Computed values

compound & space group & method & result \\
\hline
GaNb$_{5}$Ge$_{2}$ & I4/mcm & r²SCAN & ħω_p 2.48 eV; Fermi-surface rms average of v$_{F}$ 3.87 ×10⁵ m/s; interconnect figure of merit ρλ 32.5 ×10⁻¹⁶ Ω m²; minimum plasma energy ħω_p 2.47 eV; maximum Drude plasma frequency 2.48 eV; ρ$_{0λ}$ along the best axis 32.3 ×10⁻¹⁶ Ω m² \\
HgMgSi$_{2}$P$_{4}$ & I$\bar{4}$ & r²SCAN & average Bader volume of Mg 6.7 Å^3; average Bader volume of Hg 25.1 Å^3; average Bader volume of Si 8.8 Å^3; average Bader volume of P 29.6 Å^3 \\
In$_{4}$ZnPd$_{5}$ & P4/mmm & r²SCAN & G 36.2 GPa; Young's modulus of elasticity 100 GPa; Poisson's ratio σ 0.38; density ρ 10.5 g/cc; B 139 GPa; A^U 2.3 \\
PbCaBa$_{2}$Se$_{4}$ & P2/m & r²SCAN & band gap E$_{g}$ neglecting spin-orbit coupling (r2SCAN) 2.28 eV \\
C12H23NO6 & P1 & r2SCAN+rVV10 & formation energy from the elements -0.43 eV/atom \\
Pd2EuP2 & I4/mmm, tetragonal & r²SCAN & ħω_p 3.68 eV; Fermi-surface rms average of v$_{F}$ 4.25 ×10⁵ m/s; interconnect figure of merit ρλ 16.2 ×10⁻¹⁶ Ω m²; minimum plasma energy ħω_p 3.40 eV; maximum Drude plasma frequency 4.18 eV; ρ$_{0λ}$ along the best axis 13.0 ×10⁻¹⁶ Ω m² \\
CeBrCl$_{3}$ & C2/m & r2SCAN+rVV10 shifted to the HSE06 gap & long-wavelength refractive index 2.35; ε$_{inf}$ 5.50; index of refraction at 589 nm 3.17; long-wavelength Δn 0.227; birefringence (λ = 589 nm) 0.609; threshold energy for direct absorption of 1 per micrometer 1.90 eV \\
Zn$_{7}$Rh & Fm$\bar{3}$m & r²SCAN & partial DOS of Rh 4d states at E$_{F}$ per eV and Rh atom 0.57; partial DOS of Zn 3d states at E$_{F}$ per eV and Zn atom 0.007 \\